First-principles data

At the PBEsol level, neutral V$_\text{Sn}$ (site 2 of 2) in Sn$_{3}$SiO$_{8}$ in Immm (36-atom simulation cell, with respect to the elemental phases) (remark: doubtful) shows a formation energy E$_{f}$ of 10.8 eV. According to r2SCAN, neutral V$_\text{N}$ (next to 1 Al and 3 Ga) in AlGa$_{2}$N$_{3}$ in Imm2 (30-atom simulation cell, with respect to the elemental phases) has a formation energy E$_{f}$ of 4.6 eV. According to revPBE, neutral O$_\text{i}$ in Sn$_{3}$Si$_{4}$ in Cm (Si-rich case, periodic cell with 42 atoms) (remark: doubtful: it includes the strain energy of another functional's geometry) has a formation energy E$_{f}$ of -3.1 eV. According to r2SCAN, neutral Cd$_\text{i}$ in Cd$_{5}$Hg$_{2}$SeTe$_{6}$ in Imm2 (28-atom simulation cell, with respect to the elemental phases) has a formation energy E$_{f}$ of 1.1 eV.